Calculated properties

r2SCAN on r2SCAN+rVV10 geometries predicts that a surface Cu atom (bonded to 9 Cu, and to Cl and Sn of the adsorbate; level with the adsorbate-free surface's top heavy atom) beside reacted SnCl4 (split into Cl2Sn (on Cu) and 2 × Cl (on Cu)) on clean Cu(111) surface (at a coverage of 1.14/nm²) (remark: other products may be lower) has a ground-state QTAIM charge of Cu of 0.03 e and a Bader charge on core-ionised Cu, counting the hole's positive charge of 0.54 e. LAK on r2SCAN geometries gives an O atom (bonded to 1 In, 1 Ga and 2 Zn; 3.43 Å from the defect) at an O vacancy holding one H (charge -1; as H on metal; the missing O was bonded to 1 Ga and 2 Zn; nearest metals Zn at 1.3 Å, Zn at 1.6 Å, Ga at 1.7 Å, In at 3.1 Å and Zn at 3.5 Å) in low-density amorphous InGaZnO4 (5.24 g/cm³) (remark: such values missed their lab check; a learned potential made the glass; metals trap two of the electrons, and in HSE06 such forms are almost never as stable as charge +1) a C_Q (e²qQ/h) of ¹⁷O of 2.37 MHz. r2SCAN+rVV10 gives a 4-atom Ir cluster on bare rutile TiO2(110) (lowest heaped or upright form) (remark: depends on the slab's thickness) a closest Ir···Ir contact within the cluster of 2.38 angstrom, a shortest distance to a surface O atom of 2.04 angstrom, a cluster charge by Bader (QTAIM) partitioning of 0.63 e, a μ_spin(cluster), Hirshfeld of 0.0 μ_B and a cluster–support adhesion energy, E_adh (gas-phase cluster fixed in the adsorbed geometry as reference, positive for binding) of 7.20 eV. rev-vdW-DF2//r2SCAN+rVV10 predicts that the reaction SiH2Cl* + H* → SiH2* + HCl(g) (elimination from an adsorbed fragment; the group's Cl leaves with the other site's H) at neighbouring atoms of two dimers in one row (Ge-SiH2Cl and Ge-H) on hydrogen-passivated (2×1) reconstruction of the germanium (001) surface, outside the reaction site (periodic surface cell, 2.56 nm²) (remark: not checked against measurements; the path's product lies well above the lowest) has a reverse reaction barrier relative to the adsorbed product state of 0.03 eV and an effective energy barrier including the desorption step (largest climb from any state to any later state) of 2.57 eV. DD-PBE0 predicts that one Cl atom replacing one O atom in amorphous In-Ga-Zn oxide (In:Ga:Zn atomic ratio 4:1:1) (O site initially coordinated by four In (2.12, 2.15, 2.17, 2.20 Å), Fermi level at the CBM, chemical potentials from ½Cl2 and ½O2) (remark: a learned potential made the glass; not checked against measurements; one site in one model) has an E^f (q = +1) of 2.32 eV. PBEsol predicts that the band of the Si-H stretch of SiH bonded to three Si (3 modes per cell) at the reacting site before the step Si-H* + Hf(NEtMe)4 → Si-Hf(NEtMe)3* + HNEtMe on Si(100)-(2×1) with the dangling bond of each dimer atom saturated by H (supercell cross-section 1.2 nm²) (remark: not checked against measurements; rough, from few k-points) has an IR band intensity per simulation cell (sum over both field directions parallel to the surface) of 56 km/mol. r2SCAN+rVV10 predicts that the reaction N-H* + Zr(NMe2)4 → N-Zr(NMe2)3* + HNMe2 (first ligand exchange) on α-cristobalite SiO2(101) with 4.9 × 10¹⁴ NH2 groups per cm² (periodic surface cell, 1.63 nm²) (remark: not checked against measurements; the surface is metastable, as it has a lower form) has a binding energy before reaction (negative if bound) of -0.98 eV, an energy change on going from the separated reactants to the separated products of -0.39 eV, an energy of the separated products relative to the separated reactants, at the best site found of -0.80 eV, a reaction energy to the adsorbed product state, referenced to the separated reactants, before desorption of -1.43 eV and a desorption energy E_des (gaseous product) of 1.04 eV. PBEsol ΔSCF on HSE06 geometries gives an O atom (bonded to 2 Al at 1.73 to 1.76 Å with an angle of 115°; 3.3 Å from the defect's centre; 4.7 Å into the amorphous Al2O3 from the interface) at an O vacancy (charge 0; 5.2 Å into the amorphous Al2O3 from the interface) in a stack of ZrO2 on Al2O3 (both amorphous) (remark: atoms' shifts narrowly missed their lab check; one small model of the interface) a defect-induced shift in the O 1s binding energy of the same atom of -0.06 eV, an O 1s chemical shift due to initial-state effects, relative to the same atom in the defect-free system of -0.01 eV and a screening part of the defect-induced O 1s core-level shift (same atom, with vs. without the defect) of -0.05 eV.